Simulation summary

Formula & Symmetry & Functional & Remark & Result \\
\hline
InGaP2N4O2 & P1 & DFT-PBEsol & - & directionally averaged hole effective mass (harmonic mean) 1.789 m_0; mixing enthalpy with respect to Cm GaPN2O and Cm InPN2O -0.808 meV/atom \\
SnSiS2Se2 & P1, No. 1 & revPBE & doubtful & directionally averaged hole effective mass (harmonic mean) 0.703 m_0 \\